{"formula": "Be2VN3", "sg": "Cmc21", "xc": "HSEsol", "computed band-gap energy [eV]": 2.96}
{"formula": "Li5Ni4GaTi2O12", "sg": "C2", "xc": "HSE06 hybrid DFT", "computed band-gap energy [eV]": 4.19}
{"formula": "HfTaWB2", "sg": "Amm2", "xc": "r2SCAN meta-GGA", "computed band-gap energy [eV]": 0.00}
{"formula": "ZnSi2PN5", "sg": "Cm", "xc": "HSE06 hybrid DFT", "computed band-gap energy [eV]": 4.08}
{"formula": "Si2OS3", "sg": "P-31m", "xc": "HSE06 hybrid DFT", "computed band-gap energy [eV]": 4.56}
{"formula": "CdZnTeSe", "sg": "R3m", "xc": "r²SCAN+rVV10", "computed band-gap energy [eV]": 1.18}
{"formula": "LuBeCrO4", "sg": "Pnma", "xc": "HSE06 hybrid DFT", "computed band-gap energy [eV]": 4.29}
{"formula": "SiSe", "sg": "Cmcm", "xc": "HSE06 with spin-orbit coupling", "computed band-gap energy [eV]": 0.00}
{"formula": "RbLuYSbO6", "sg": "C2", "xc": "r²SCAN0", "computed band-gap energy [eV]": 6.08}
{"formula": "Bi2O2Te", "sg": "I4/mmm", "xc": "HSE06 hybrid DFT", "computed band-gap energy [eV]": 0.35}
{"formula": "CrGeAsO6", "sg": "P42nm", "xc": "r²SCAN+U", "computed band-gap energy [eV]": 2.27}
{"formula": "LaNdAl2O6", "sg": "R32", "xc": "HSE06 hybrid DFT", "remark": "4f levels left out", "computed band-gap energy [eV]": 5.65}
{"formula": "Mg2Ti2XeF14", "sg": "P-1", "xc": "r2SCAN meta-GGA", "computed band-gap energy [eV]": 3.60}
{"formula": "NH4AlGeO4", "sg": "Pna21", "xc": "HSE06 hybrid DFT", "computed band-gap energy [eV]": 5.86}
{"formula": "Zn5BeSe4Br4", "sg": "P222", "xc": "HSE06 hybrid DFT", "computed band-gap energy [eV]": 2.87}
{"formula": "CoNi", "sg": "Pmma", "xc": "r2SCAN meta-GGA", "computed band-gap energy [eV]": 0.00}
{"formula": "Cs2GeO3", "sg": "C2/m", "xc": "DD-RSH-CAM with spin-orbit coupling", "computed band-gap energy [eV]": 7.42}
{"formula": "In2TeSe4", "sg": "I4/m", "xc": "DD-r²SCANH with spin-orbit coupling", "computed band-gap energy [eV]": 2.18}
{"formula": "ZrSnGe2Se6", "sg": "P312", "xc": "HSE06 hybrid DFT", "computed band-gap energy [eV]": 1.16}
{"formula": "Li2CN2", "sg": "I4/mmm", "xc": "HSE06 hybrid DFT", "computed band-gap energy [eV]": 4.89}
{"formula": "Cs2Hf3O6(O2)", "sg": "Immm", "xc": "r²SCAN0", "computed band-gap energy [eV]": 3.10}
{"formula": "KPbInMoO6", "sg": "R3", "xc": "HSE06 hybrid DFT", "computed band-gap energy [eV]": 3.39}
{"formula": "Y3Cu8MgO16", "sg": "P1", "xc": "HSE06 hybrid DFT", "computed band-gap energy [eV]": 1.69}
{"formula": "MoTc2C2", "sg": "P63/mmc", "xc": "HSE06 hybrid DFT", "computed band-gap energy [eV]": 0.00}